DFT results

Compound; Symmetry; System; Functional; Remark; Result
amorphous SiO₂ with 4.1 OH/nm²; -; reaction O-H* + SiMe3(NEt2) → O-SiMe3* + HNEt2 (SiMe3(NEt2) = (diethylamino)trimethylsilane), 1.45 nm² cell, gas at 10 Pa; transition-state theory on HSE06-D3(BJ)//r2SCAN+rVV10; "r2SCAN+rVV10 missed its lab check on sticking probabilities; one patch of a glass that a learned potential made; the adsorbed and transition states count from slightly different forms of the surface; the reference surface relaxed to a lower form; the slab has a lower form"; "log10 of the net rate per site in s⁻¹ at 150 °C, ignoring competing reactions 3.2; log10 of the net rate per site in s⁻¹ at 250 °C, ignoring competing reactions 2.0; log10 of the net rate per site in s⁻¹ at 350 °C, ignoring competing reactions 1.2; log10 of the net rate per site in s⁻¹ at 450 °C, ignoring competing reactions 0.6"
isolated neutral Na–Ca atom pair; -; lowest electronic state found, spin-unrestricted; scalar-relativistic r2SCAN; -; "number of excess majority-spin electrons at a distance of 2.8 Å 1; number of excess majority-spin electrons at a distance of 3 Å 1; number of excess majority-spin electrons at a distance of 3.25 Å 1"
wurtzite AlN; P6₃mc, No. 186; pair made of an oxygen-on-nitrogen substitution and a nitrogen-site vacancy, charge -2; r²SCAN; such values missed their lab check, which had only other elements; "initial-state Al 2p core-level shift ΔEB with respect to the perfect crystal for the atom at 1.1 Å from the defect centre -1.73 eV; initial-state Al 2p core-level shift ΔEB with respect to the perfect crystal for the atom at 1.7 Å from the defect centre -0.53 eV; initial-state Al 2p core-level binding-energy shift relative to the perfect crystal, averaged over 2 atoms 2.4 Å from the defect center -1.39 eV; initial-state Al 2p core-level binding-energy shift relative to the perfect crystal, averaged over 2 atoms 2.9 Å from the defect center -0.40 eV; initial-state Al 2p core-level shift ΔEB with respect to the perfect crystal for the atom at 3.4 Å from the defect centre -1.40 eV; initial-state Al 2p core-level shift ΔEB with respect to the perfect crystal for the atom at 4.2 Å from the defect centre -0.60 eV"
surface reaction CH₃NH₂_ads → CH₂NH₂_ads + H_ads on single-crystal Ir(111); -; -; harmonic transition-state theory on optB88-vdW//rev-vdW-DF2; the same calculation in rev-vdW-DF2 missed its lab check on barriers; "log₁₀ of the forward rate constant kf (s⁻¹) at 200 °C 3.2; log₁₀ of the forward rate constant kf (s⁻¹) at 300 °C 4.8; log₁₀ of the forward rate constant kf (s⁻¹) at 400 °C 6.0; log10(k_rev/s⁻¹) at 300 °C, per site at unit coverages 3.6; log10 of the reaction probability per incident gas molecule at 300 °C -0.1"
rutile cell of 8 TiO₂ formula units in which 1 Al and 1 Ta occupy Ti sites; -; lowest arrangement found, (110) film at 0% biaxial strain, space group Cm, the ideal rutile cell's axes a ≤ b; LDA; "the same calculation in PBEsol on the r2SCAN+rVV10 structure missed its lab check; for one orientation of the dopants"; "clamped-ion permittivity ε∞,a 6.57; bb component of the electronic dielectric tensor 6.57; ε∞ (E ∥ c) 7.57"
Al segregant at the N-terminated Ru(0001)/TiN(111) coincidence interface; -; substituting for Ru 0.8 Å from the interface plane, one solute atom per 1.01 nm², matched at 16:13 surface cells, rotated by 13.9°, TiN strained by 0.3% and 0.3%; r²SCAN; "not checked against measurements; an idealized interface, with no sites tried inside the TiN"; energy change on moving the solute from a substitutional site in bulk Ru to the segregation site -0.86 eV
gas-phase dissociative electron attachment e⁻ + PH(NHMe)2 → PH(NHMe) + NHMe⁻; -; -; B2GP-PLYP-D3(BJ)//ωB97X-D3(BJ); not checked against measurements; minimum energy thermochemically required for the reaction at 0 K 2.71 eV
Al-terminated CsCl-type RuAl(100) with 16.1 O atoms per nm², deposited at random and annealed; -; mean of 2 samples, 142 Å² surface cell; LAK + Boltzmann transport; "the same calculation in r2SCAN missed its lab check on pure metals; a wider cell would probably scatter more"; "1 - p (0 for a specular surface) 0.461; dρ/d(1/t) per surface in the thick-film limit 3.79 μΩ cm nm"
melt-quenched amorphous InGaZnO₄ (quench rate 270 K/ps); -; O atom (bonded to 1 Ga and 3 Zn at 1.97 to 2.03 Å), defect-free, quenched sample 4; LAK on r2SCAN geometries; "such values missed their lab check; a learned potential made the glass"; ¹⁷O quadrupole coupling C_Q (eQV_zz/h) -1.96 MHz
single Cr atom on free-standing graphene with an O-doped divacancy (4 rim C atoms replaced by O); -; -; HSE06+rVV10 on r2SCAN+rVV10 geometries; "the same calculation in r2SCAN+rVV10 missed its lab check; may not be converged"; "energy at the top of the pass-through barrier, relative to the atom far from the sheet -0.43 eV; energy change from an adatom on the pristine sheet to the transition state for crossing the sheet -0.18 eV"
ZnO (P63mc) with S on 2.78% of the O sites (1.2×10²¹ cm⁻³); -; periodic array of neutral dopants, at the undoped r2SCAN lattice, no spin-orbit coupling; TASK on r2SCAN geometries; not checked against measurements; "ΔE on doping of the lowest split VBM level -0.246 eV; spectral weight carried by the lowest component of the split valence band maximum 11 %; doping-induced shift of the second-lowest sublevel of the split valence band edge 0.093 eV; SW of the 2nd-lowest VBM sublevel 83 %"
θ-Al₂O₃; -; hafnium-on-aluminum substitution, in its lowest form at each charge; r²SCAN; not checked against measurements; "(+1/0) defect level above the top of the valence band 4.76 eV; shift per unit pressure of the (+1/0) defect level measured from the valence band edge, ET − EV 6 meV/GPa; pressure dependence of the (+1/0) level depth below EC, d(EC − ET)/dP 39 meV/GPa"
the reaction CH3NC(CH3)(O)NCH3* → Me-amd* + O* on Ru(10-11); -; Me-amd: N,N'-dimethylacetamidinate; rev-vdW-DF2; not checked against measurements; ΔrE for separately adsorbed species -1.22 eV
gas-phase reaction InH2Cl → InH2 + Cl; -; -; a collision-limit estimate on CCSD(T)//PBE0-D3(BJ); not checked against measurements; "upper-limit estimate of log10(k∞ / s⁻¹) at T = 200 °C -28.5; upper-limit estimate of log10(k∞ / s⁻¹) at T = 300 °C -20.7; upper-limit estimate of log10(k∞ / s⁻¹) at T = 400 °C -15.3"
clean Co(0001); -; "Si atom (in H5NSi3; bonded to H and N, and to 3 Co of the surface) of reacted trisilylamine (split into H8NSi3 (on Co) and H (on Co)), coverage 1.19 per nm²"; r2SCAN ΔSCF on r2SCAN+rVV10 geometries; "not checked against measurements; other products may be lower"; "Si 2p3/2 binding energy shift relative to Si bonded to 3 H and N in gas-phase SiH₃(NSi₂H₆), with the work function of the adsorbate-free surface added -1.75 eV; initial-state part of the Si 2p3/2 shift (relative to Si bonded to 3 H and N in gaseous SiH3(NSi2H6), after adding the adsorbate-free surface's work function) 1.32 eV; final-state (screening) part of the Si 2p3/2 shift (relative to Si bonded to 3 H and N in gaseous SiH3(NSi2H6), after adding the adsorbate-free surface's work function) -3.07 eV"
gas-phase reaction C6H5NH2 + SiH(OSiH3)3 → H2 + Si(OSiH3)3(NHC6H5); -; "second reactant: a molecular model of a hydride; surface modeled: silica"; PW6B95-D3(BJ)//ωB97X-D3(BJ); not checked against measurements; ΔH‡ (298 K, singlet path, vs. separated reactants) 139.7 kJ/mol